We ran transition-state theory on RPBE//r2SCAN+rVV10 on the reaction O-SiH2(NEt2)* + H2 → O-SiH3* + HNEt2 (co-reactant's ligand exchange; following O-H* + SiH2(NEt2)2 → O-SiH2(NEt2)* + HNEt2; the grafted Si is bonded to one O of the surface) on α-cristobalite SiO2(101) with a single-silanol density of 4.9 nm⁻² (A_cell = 1.63 nm²) (remark: r2SCAN+rVV10 missed its lab check on barriers; a lower path may exist) and found that its log10 of the number of barrier crossings per second per free site from the gas at 1 Torr and 100 °C is -23.3, its log10 of the number of barrier crossings per second per free site from the gas at 1 Torr and 200 °C is -17.5, its log10 of the number of barrier crossings per second per free site from the gas at 1 Torr and 300 °C is -13.8 and its log10 of the number of barrier crossings per second per free site from the gas at 1 Torr and 400 °C is -11.2. When the (Ti_Hf–F_i) defect complex in baddeleyite-type hafnium oxide (charge -2, spin 1/2, about C1 symmetry, nucleus: O with 1 Ti at 1.99 Å and 2 Hf at 2.01 to 2.02 Å, 1.99 Å from the atom with the most spin) is calculated with PBEsol on HSE06 geometries, the isotropic ¹⁷O HFCC is 5.24 MHz, the ¹⁷O anisotropic hfi parameter (A∥ − a)/2 is -2.25 MHz, the e²qQ/h for ¹⁷O is 1.79 MHz and the spin density integrated over the atom's Voronoi cell is 0.019 electrons.